the splitting of surface-bound RhF6 into surface-bound RhF5 and F on the Al/Rh-terminated (110) face of RhAl already carrying 15.8 adsorbed rhodium atoms per square nanometer (simulation cell of 1.01 nm² in the surface plane) was studied in harmonic transition-state theory on optB88-vdW//rev-vdW-DF2 (remark: the same calculation in rev-vdW-DF2 missed its lab check on clean surfaces' barriers; the surface itself rearranges; may be too fast, as any rise to the separated fragments isn't counted), where its log10 of the reaction probability per collision from the gas (300 °C) equals 0.0.